Q: What does MACE-MPA-0+D3(BJ) (machine-learned potential) give for HgO in P3221?
A: The ΔE (vs. Pnma phase) is -1.47 meV/atom.

Task: estimate the GGA-PBE result for ZrSi in F-43m, #216 (remark: doubtful: it includes the strain energy of another functional's geometry).
Answer: ΔE (vs. Pnma phase) 1355 meV/atom

Task: estimate the PBE+D3(BJ) result for CaF2 in Pmc21 (remark: doubtful: it includes the strain energy of another functional's geometry).
Answer: ΔE (vs. Pnma phase) 150.2 meV/atom

Task: estimate the GGA-PBEsol result for PtSi in Pm-3m, #221 (remark: doubtful: it includes the strain energy of another functional's geometry).
Answer: ΔE (vs. Pnma phase) 435.4 meV/atom

Task: estimate the RPBE result for rock-salt SnSe in Fm-3m, #225 (remark: doubtful: it includes the strain energy of another functional's geometry).
Answer: ΔE (vs. Pnma phase) 0.74 meV/atom

Task: estimate the MACE-MPA-0 (machine-learned potential) result for YAlO₃ in R-3c, #167.
Answer: ΔE (vs. Pnma phase) 29.03 meV/atom

Q: What does GGA-PBEsol give for rock-salt GeS in Fm-3m, #225 (remark: doubtful: it includes the strain energy of another functional's geometry)?
A: The ΔE (vs. Pnma phase) is 21.43 meV/atom.

Task: estimate the LDA result for Al2SiO5 in Cmcm (remark: doubtful: it includes the strain energy of another functional's geometry).
Answer: ΔE (vs. Pnma phase) 51.21 meV/atom